Computed values

[MACE-MPA-0 (machine-learned potential)] CoIr₅Cu₂Al₆ (Pm, No. 6): energy of mixing from Co3CuAl3 and Ir3CuAl3 in the R3m structure = -1.006 meV/atom